DFT results

rMGGAC gives CaTl2I4 (C2/m) (-3.6% uniaxial strain along [010], other dimensions held) a theoretical band gap of 2.84 eV.

DSH+SOC gives InGa6P7 (R3m) (+2% biaxial strain in the (0001) plane, other dimensions held) a theoretical band gap of 1.91 eV.